Task: estimate the PBEsol result for Ba2Ca6ZnAg3 (space group No. 107).
Answer: average DOS within approximately ±0.4 eV of the Fermi level 0.859 states/eV per atom, Hill-averaged shear modulus G_H 12.96 GPa, Hill-averaged Young's modulus 33.00 GPa, highest Gamma-point phonon wavenumber of the calculated cell 180.7 1/cm, ΔE_mix vs. P4mm BaCa3Zn2 and P4mm BaCa3Ag2 2.403 meV atom⁻¹ and Poisson's ratio (Voigt–Reuss–Hill average) 0.273

Q: What does PBEsol+SOC give for TaNbCo4Al6 (space group I4/mmm) (on the lattice of TaNbRh4Al6)?
A: The average DOS within approximately ±0.4 eV of the Fermi level is 0.574 states/eV per atom, the largest on-site spin moment is 0.244 μ_B and the max. abs. orbital moment on a single atom is 0.010 μ_B.

Task: estimate the HSE06 result for Sr8Co3Ru (space group Pm-3m) (on the lattice of Sr8RuIr3).
Answer: average DOS within approximately ±0.4 eV of the Fermi level 0.477 states/eV per atom, near-E_F spin polarization -4.64 % and largest on-site spin moment 2.083 μ_B

Task: estimate the PBEsol result for ordered Hf0.5Zr0.5Ge (space group No. 6).
Answer: average DOS within approximately ±0.4 eV of the Fermi level 0.357 states/eV per atom, highest Gamma-point phonon wavenumber of the calculated cell 270.7 1/cm and ΔE_mix vs. Cmcm ZrGe and Cmcm HfGe 0.322 meV atom⁻¹